First-principles data

Calculations on orthorhombic KCaP in Pnma with r²SCAN+U, at the excited state's structure yield a depth of Eu²⁺'s 5d level below the conduction band of 0.24 eV. Calculations on tetragonal KAlF₄ in P4/mbm with r²SCAN+U ΔSCF yield a depth of Eu²⁺'s 5d level below the conduction band of 1.53 eV. Calculations on rhombohedral CaCN₂ in R3̄m with r²SCAN+U, at the excited state's structure yield a depth of Eu²⁺'s 5d level below the conduction band of 0.59 eV.